DFT results

| Compound | Functional | Remark | Electronic dielectric constant | Static dielectric constant |
|---|---|---|---|---|
| non-crystalline B₀.₅₁Si₀.₄₉Ox | r²SCAN+rVV10 | a learned potential made the glass | 2.14 | 3.65 |
| non-crystalline Se₀.₅₅Ge₀.₂₅Sb₀.₁₄Ga₀.₀₆ | r²SCAN+rVV10 | a learned potential made the glass | 10.4 | 23.7 |
| non-crystalline Ge₀.₅Zn₀.₄Al₀.₁Ox | r²SCAN+rVV10 | a learned potential made the glass | 3.40 | 10.7 |
| non-crystalline Se₀.₈₆P₀.₁₄ | r²SCAN+rVV10 | a learned potential made the glass | 7.59 | 10.5 |
| non-crystalline silicon aluminum oxynitride (Si₀.₉₅Al₀.₀₅O₀.₇₉N₀.₇₉) | r²SCAN+rVV10 | a learned potential made the glass | 3.19 | 6.77 |
| non-crystalline Ti₀.₆₅Bi₀.₂Pb₀.₁₅Ox | r²SCAN+rVV10 | a learned potential made the glass | 5.39 | 31.3 |
| non-crystalline silicon boron calcium oxynitride (Si₀.₇₁B₀.₂₁Ca₀.₀₈O₁.₃₂N₀.₃₃) | r²SCAN+rVV10 | a learned potential made the glass | 2.47 | 5.23 |
| non-crystalline Si₀.₅₁Ta₀.₃₁Hf₀.₁₈Ox | r²SCAN+rVV10 | a learned potential made the glass | 2.95 | 7.95 |